formula  space group  case  method  remark  result  lab value
TaNb3AsSb3  Pmm2  -  rev-vdW-DF2  -  density of states within about 0.2 eV of the Fermi energy 0.240 states/eV per atom  -
monoclinic Be3SeTe3Zn  Pm, monoclinic  -  DFT-PBEsol  -  volume per atom 22.1 Å^3/atom  -
orthorhombic In2STe  Pmn2_1, orthorhombic  uniaxially strained by +1% along [001]  DFT-PBEsol  doubtful: it relaxed to a cell whose proportions differ from the given one's by over 8%  static dielectric constant κ 26.2  -
tetragonal Ca2PSiSn2  P4mm, tetragonal  -  DFT (LDA)  -  density of states within about 0.2 eV of the Fermi energy 0.411 states/eV per atom  -
orthorhombic Au2CaMgZn  F222, orthorhombic  -  DFT-r2SCAN  -  cell parameter a 5.800 Å; cell parameter along the b axis 5.806 Å; cell length c 12.39 Å; density 8.338 g cm⁻³; nearest-neighbor distance averaged over all atoms 2.785 Å; mean bond length at the Au site for 5-fold coordination 2.693 Å  -
tetragonal LaPRh  I4_1md, tetragonal  -  BEEF-vdW  -  calculated bandgap 0.00 eV  band gap = 0 eV (a metal, no gap)
Hf4PbSiAs6  I-42m  -  DFT-r2SCAN  -  bulk modulus K 114 GPa  -
trigonal GeO6SnTi  P312, trigonal  -  DFT-PBEsol  -  volume per atom 10.5 Å^3/atom  -
tetragonal Ni2Si2Zr  I4/mmm, tetragonal  -  SevenNet-l3i5 (machine-learned potential)  -  lowest optical phonon frequency at Γ (imaginary shown as negative) 132.5 cm-1  -
rhombohedral B2O6SiSr  R-3, rhombohedral  -  TASK  -  calculated bandgap 7.73 eV  -
trigonal BeSe6Zn5  P3m1, trigonal  -  DFT-PBEsol  -  CBM effective mass 0.12 mₑ  -
monoclinic Pb7S2Se2Te3  C2/m, monoclinic  -  PET-OMAD-S (machine-learned potential)  -  heat of formation -0.45 eV atom⁻¹  -